DFT results

Compound & Symmetry & Case & Theory & Remark & Result \\
\hline
BaCu2GaS4 & I-42m & neutral Ga-on-S antisite, 32-atom cell, from the pure elements & optB88-vdW & doubtful: it includes the strain energy of another functional's geometry & formation energy 2.1 eV \\
magnesium cadmium zinc oxide (MgCdZn$_{2}$O$_{4}$) & I$\bar{4}$ & Cu$_{Cd}$, 1 of 5 replaced & HSE06 & - & calculated widest gap near the Fermi level 2.459 eV; calculated gap between filled and empty levels 2.459 eV; net spin moment of the cell 1 μB; largest spin moment on one atom 0.776 μB \\